Calculated properties

transition-state theory on HSE06-D3(BJ)//r2SCAN+rVV10 gives the reaction O-H* + Ru(C6H6)(chd) → O-Ru(C6H6)(chd·H)* (Ru(C6H6)(chd) = (benzene)(1,3-cyclohexadiene)ruthenium) at a full inhibitor layer of (dimethylamino)trimethylsilane (bound by SiMe3(NMe2) + H* → SiC3H9* + C2H7N; 0.7 per nm²) on amorphous SiO2 with a methylated surface, used as a model of SiOCH, having 2.8 Si-CH3 and 1.4 OH per square nanometer (in-plane cell area 1.45 nm², pressure of the gas 10 Pa) (remark: not checked against measurements; one patch of a glass that a learned potential made; the slab may have a lower form; with estimated vibrations) a Arrhenius activation energy of the reaction from the adsorbed state (250 °C) of 1.84 eV, a log10 of the rate constant of the reaction from the adsorbed state in s⁻¹ (250 °C) of -6.1, a log10 of the reverse rate constant in s⁻¹ (250 °C) of 2.5 and a log10 of the forward rate per site in s⁻¹, ignoring the reverse reaction (250 °C) of -13.9.